Simulation summary

Hg2Cl (space group R-3m) by r²SCAN+D3 → formation energy -0.48 eV per atom
matteuccite (NaHSO4·H2O) by DFT (PBE) → density 2.01 g/cm³, energy above competing phases 4 meV/atom, cohesive energy 4.02 eV/atom; vs measured: density = 2.1 g/cm³ (monoclinic)
Mg2Ni6B (space group Fm-3m) by DFT (PBEsol) → magnetic moment 0.00 μB per atom
MnNi6GeTe (space group Cmcm) by r²SCAN+rVV10 → volume 13.2 Å³ per atom
LiBaPO4 (space group P31c) by DFT (r2SCAN) → magnetic moment 0.00 μB per atom
ZnCr2TeSe3 (space group R-3m) by DFT (r2SCAN) → density 5.71 g/cm³, energy above competing phases 24 meV/atom, cohesive energy 3.36 eV/atom
Mg3Sc2Si3O12 (space group Ia-3d) by DD-r²SCANH → excess of the least direct gap over the band gap by DD-r2SCANH 0.00 eV
MnVF6 (space group R-3) by DFT (r2SCAN) → density 3.54 g/cm³, energy above competing phases -19 meV/atom
VW4C4N (space group P3m1) by DFT (r2SCAN) → formation energy -0.35 eV per atom
ThRh2Si (space group Cmcm) by DFT (r2SCAN) → density 10.42 g/cm³, cohesive energy 6.50 eV/atom, states at Fermi level 0.457 per eV per atom
manganese dihydride (MnH2) (space group P42/mnm) by DFT (r2SCAN) → spin polarisation of a current along its best direction 0.0 %, largest altermagnetic splitting 0.00 eV, mean altermagnetic splitting 0.000 eV, lead of the best altermagnetic order over the best other -49.0 meV per magnetic atom
NaCu4As2 (space group R-3m) by r²SCAN+rVV10 → magnetic moment 0.00 μB per atom